Simulation summary

| crystal | space group | case | functional | n-type Seebeck coefficient S (CRTA, n = 10²⁰ cm⁻³, T = 300 K) [μV/K] | S (p-type, 10²⁰ cm⁻³, 300 K, constant τ) [μV/K] |
|---|---|---|---|---|---|
| α-silver gallate | R-3m | temperature: 300, doping: 20 | a constant relaxation time in r²SCAN with spin-orbit coupling | -53 | 309 |
| TiCoBeAl | F-43m | temperature: 300, doping: 20 | a constant relaxation time in r²SCAN | -293 | 320 |
| Li4CeSn2 | R-3m | temperature: 300, doping: 20 | a constant relaxation time in LDA with spin-orbit coupling | 230 | 240 |
| Li3YBi2 | P-3m1 | temperature: 300, doping: 20 | a constant relaxation time in r²SCAN with spin-orbit coupling | -29 | -4 |
| Hg3Te2S | Imm2 | temperature: 300, doping: 20 | a constant relaxation time in r²SCAN with spin-orbit coupling | -24 | 87 |